First-principles data

According to PET-OMat-S (machine-learned potential), monoclinic Ga₃PAsSb (No. 8) has a frequency of the lowest Γ-point optical mode (negative values denote imaginary frequencies) of 39.28 cm-1.
As measured, CoPt (CuAuI type, P4/mmm) has an ordered moment of 1.6 μB (for Co, ordered). At the GGA-PBEsol level, L11 CoPt (R-3m) shows a mean density of states in a window of roughly ±0.2 eV centred on EF of 1.030 states/eV per atom, a Fermi velocity averaged over the Fermi surface of 4.036 10⁵ m/s, a spin polarisation of the electronic states near the Fermi level of -64.53 %, a highest spin magnetic moment among all atomic sites of 1.853 μB, an unscreened plasma energy averaged over polarisation directions of 6.943 eV and a Drude ħω_p (ab-plane component) of 7.557 eV.